First-principles data

We ran binary-encounter-Bethe (BEB) theory on Hartree-Fock orbitals with an ωB97M-V threshold on gaseous ZnMe(OSiMe3) (name: methyl(trimethylsiloxo)zinc) (remark: this method missed its lab check) and found that its peak electron-impact TICS is 19.1 Å². When gaseous InH2(SMe) (name: dihydrido(methanethiolato)indium) is calculated with binary-encounter-Bethe (BEB) theory on G0W0 levels//ωB97X-D3(BJ) (remark: this method missed its lab check), the peak electron-impact TICS is 12.6 Å². When gaseous Al(OEt)3 (name: triethoxoaluminium) is calculated with binary-encounter-Bethe (BEB) theory on G0W0 levels//ωB97X-D3(BJ) (remark: this method missed its lab check), the peak electron-impact TICS is 25.5 Å². When gaseous ZnH(OMe) (name: hydrido(methoxo)zinc) is calculated with binary-encounter-Bethe (BEB) theory on Hartree-Fock orbitals with an ωB97M-V threshold (remark: this method missed its lab check), the peak electron-impact TICS is 7.69 Å². When gaseous ZnMe(OMe) (name: methoxo(methyl)zinc) is calculated with binary-encounter-Bethe (BEB) theory on G0W0 levels//ωB97X-D3(BJ) (remark: this method missed its lab check), the peak electron-impact TICS is 11.0 Å². We ran binary-encounter-Bethe (BEB) theory on G0W0 levels//ωB97X-D3(BJ) on gaseous Ga(acac)2 (name: bis(acetylacetonato)gallium) (remark: this method missed its lab check) and found that its peak electron-impact TICS is 34.9 Å². When gaseous TiH3Cl (name: chlorotrihydridotitanium) is calculated with binary-encounter-Bethe (BEB) theory on G0W0 levels//ωB97X-D3(BJ) (remark: not checked against measurements), the peak electron-impact TICS is 8.48 Å² and the electron impact energy at maximum σ_ion is 70 eV. When gaseous PCl2(NHMe) (name: dichloro(methylamino)phosphine) is calculated with binary-encounter-Bethe (BEB) theory on G0W0 levels//ωB97X-D3(BJ) (remark: this method missed its lab check), the peak electron-impact TICS is 15.8 Å². We ran binary-encounter-Bethe (BEB) theory on G0W0 levels//ωB97X-D3(BJ) on gaseous Ni(O2CH) (name: (formato)nickel) (remark: not checked against measurements) and found that its peak electron-impact TICS is 9.92 Å² and its electron impact energy at maximum σ_ion is 102 eV. When gaseous SnCl4(NMe3) (name: tetrachloro(trimethylamine)tin) is calculated with binary-encounter-Bethe (BEB) theory on Hartree-Fock orbitals with an ωB97M-V threshold (remark: this method missed its lab check), the peak electron-impact TICS is 25.2 Å². We ran binary-encounter-Bethe (BEB) theory on G0W0 levels//ωB97X-D3(BJ) on gaseous ZnEt(NHtBu) (name: (tert-butylamido)(ethyl)zinc) (remark: this method missed its lab check) and found that its peak electron-impact TICS is 23.3 Å². We ran binary-encounter-Bethe (BEB) theory on Hartree-Fock orbitals with an ωB97M-V threshold on gaseous InHCl (name: chlorohydridoindium) (remark: this method missed its lab check) and found that its peak electron-impact TICS is 7.85 Å².